compound & space group & system & functional & E_vac − EF [eV] & experiment \\
\hline
(010)-oriented NiMnP surface & Pnma, orthorhombic & 6.9 Å slab & DFT-PBE & 4.60 & - \\
(110)-oriented fluorite-type NiSi2 surface & - & 11.4 Å slab & DFT-PBE & 4.61 & NiSi2 (Fm-3m): work function 5.03 eV \\